Calculated properties

| Crystal | Space group | System | Theory | Work function Φ [eV] |
|---|---|---|---|---|
| Sm3Ni3Sb4 | I-43d | (1 1 0) surface, without spin polarization | r²SCAN | 4.07 |
| BaInGeF | P4/nmm | (1 0 2) surface | r²SCAN+rVV10 | 3.21 |
| eta-Fe5Si3 | - | (10-12) surface | r²SCAN | 4.69 |
| Sc5Ta2N8 | C2/m | (1 1 1) surface | r²SCAN | 2.50 |
| Lu2ZrN3 | P63/mmc | (10-10) surface | r²SCAN | 3.02 |
| Ni4ZnGa6Ge2 | R-3m | (0001) surface, without spin polarization | r²SCAN | 4.49 |
| Zr2Co3Al | P6_3/mmc | (10-11) surface | r²SCAN | 3.55 |
| Sc3C2 | C2/m | (3 0 -1) surface | r²SCAN | 3.47 |
| La4YON4 | C2/m | (3 1 -2) surface | r²SCAN+rVV10 | 1.81 |
| Pt3In2 | P63/mmc | (10-13) surface | r²SCAN | 4.76 |
| Ti3C | R-3m | (10-14) surface | r²SCAN | 3.68 |
| NbCoP | Pnma | (112) surface | r²SCAN | 4.41 |
| BaNiAs2 | Cmcm | (1 3 1) surface, without spin polarization | r²SCAN | 3.43 |
| Ir5Si4 | P-1 | (1 1 0) surface | r²SCAN | 4.87 |
| InSnO2 | R-3m | (10-11) surface | RPBE | 4.22 |
| Mn4ScN5 | I4/m | (3 1 0) surface | r²SCAN | 3.40 |
| Ba2ScGaSnO3 | P4/nmm | (1 0 0) surface | r²SCAN | 2.57 |
| D019 WCo3 | - | (0001) surface | r²SCAN | 5.04 |
| Os2VGa | Fm-3m | (110) surface | r²SCAN | 4.78 |
| FePd13 | C2/m | (0 1 0) surface | r²SCAN | 4.71 |
| Y2Pd | Pnma | (0 1 0) surface | GGA-PBEsol | 3.23 |
| Ho5Pt4 | Pnma | (1 0 1) surface | r²SCAN | 3.37 |
| LuNi | Cmcm | (1 1 1) surface, without spin polarization | r²SCAN | 3.61 |
| KW3Te3 | P6_3/m | (12-30) surface | r²SCAN+rVV10 | 3.51 |